Task: estimate the HSE06 result for a complex of beryllium incorporated on the silicon sublattice and gallium incorporated on the silicon sublattice in 4H-carborundum (most stable configuration of each charge state) (remark: the pair may not be bound; not checked against measurements).
Answer: charge-state -2 relaxation volume, Fermi level pinned to the valence band edge 4.2 Å^3, relaxation volume for q = -2, E_F at the CBM 3.4 Å^3, formation energy shift per percent of tensile biaxial (001) strain, q = -2, at E_F = E_V -16 meV/%, dE_f/dε for uniaxial stress ∥ [100] (ε > 0 in tension, q = -2, E_F = E_VBM, min. over orientations) -36 meV/% and maximum strain derivative of the defect formation energy over orientations, uniaxial tension along [100], charge state -2, Fermi level at the VBM 37 meV/%